{"formula": "amorphous In-Ga-Zn oxide (In:Ga:Zn = 3:1:1)", "case": "O atom (bonded to 4 In; 2.79 Å from the defect) at interstitial H (charge -1; as H on metal; nearest metals Zn at 1.7 Å, In at 1.9 Å, Zn at 2.3 Å, In at 2.7 Å and In at 3.3 Å)", "xc": "r²SCAN", "remark": "such values missed their lab check; a learned potential made the glass; usually not the lowest form at this charge; includes a lasting rearrangement of the glass", "quadrupole coupling C_Q of ¹⁷O [MHz]": 1.31, "field-gradient asymmetry η": 0.63}
{"formula": "amorphous phase of InGaZnO4 (270 K/ps quench)", "case": "In atom (with a share of the trapped electrons; neighbours O at 2.15, 2.19, 2.33 and 2.42 Å; nearest metal Zn at 2.72 Å; 2.77 Å from the defect) at an O vacancy holding one H (charge -1; as H on metal; the missing O was bonded to 2 In and 2 Ga; nearest metals Ga at 2.1 Å, In at 2.4 Å, Ga at 2.4 Å, In at 2.8 Å and In at 3.2 Å)", "xc": "LAK ΔSCF on r²SCAN geometries", "remark": "not checked against measurements; a learned potential made the glass; it may ionize in a larger cell; metals trap two of the electrons, and in HSE06 such forms are almost never as stable as charge +1; includes a lasting rearrangement of the glass; without the cell's charged background, about 0.2 eV higher per unit of positive charge", "core-level In 3d binding-energy shift (relative to its element's mean in the defect-free film) [eV]": -0.56}
{"formula": "the gas-phase reaction WPhF5 → WF5 + Ph", "xc": "a collision-limit estimate on PBE0-D3(BJ)", "remark": "not checked against measurements", "log10 of an upper bound on the high-pressure rate constant in s⁻¹ (200 °C)": -6.3, "log10 of an upper bound on the high-pressure rate constant in s⁻¹ (300 °C)": -1.8, "log10 of an upper bound on the high-pressure rate constant in s⁻¹ (400 °C)": 1.4}
{"formula": "one NO molecule on free-standing monolayer h-BN with a triangular nine-atom hole (six B and three N) whose 9 rim atoms each carry one H", "case": "in its physisorption well on the way in", "xc": "HSE06-D3(BJ) on r²SCAN+rVV10 geometries", "net spin moment [μB]": 1, "computed gap between the filled and empty levels at Γ (in a periodic sheet of 96 atoms) [eV]": 2.80}